Calculated properties

Task: estimate the r2SCAN result for MgGaBSe2STe [#1].
Answer: average volume per atom 24.0 Å³/atom

Task: estimate the PBEsol result for MgZnIn4Se8 [#160].
Answer: average volume per atom 25.2 Å³/atom

Task: estimate the r²SCAN+D3(BJ) result for Cd2Al2S4Se [#164].
Answer: average volume per atom 21.6 Å³/atom

Q: What does HSE06 give for YBiIn2O6 [#187]?
A: The average volume per atom is 14.6 Å³/atom.

Q: What does rev-vdW-DF2 give for Ti3PtS8 [#166] (under an applied pressure of 1.5 GPa)?
A: The average volume per atom is 18.7 Å³/atom.

Task: estimate the PBEsol result for HgCd4SeTe4 [#8] (under an applied pressure of 4.5 GPa).
Answer: average volume per atom 30.3 Å³/atom

Q: What does SevenNet-l3i5 (machine-learned potential) give for HgSe2 [#225]?
A: The average volume per atom is 25.1 Å³/atom.

Q: What does rVV10 give for Hf4ZrS5Se5 [#156]?
A: The average volume per atom is 24.3 Å³/atom.